{"formula": "Na2PdTeO6", "sg": "P-31c", "xc": "HSE", "calculated band gap [eV]": 3.4}